Bi2NbTe3 (space group P-3m1) by LDA (remark: doubtful) => electronic density of states near the Fermi level (within about 0.2 eV) 1.026 states/eV per atom
Th2Ag (space group I4/mcm) by r2SCAN => electronic density of states near the Fermi level (within about 0.2 eV) 1.198 states/eV per atom
Ta3Mo2 (space group Fmmm), on the lattice of W3Mo2 by PBEsol => electronic density of states near the Fermi level (within about 0.2 eV) 0.710 states/eV per atom
KMg7 (space group P-6m2) by r2SCAN => electronic density of states near the Fermi level (within about 0.2 eV) 0.447 states/eV per atom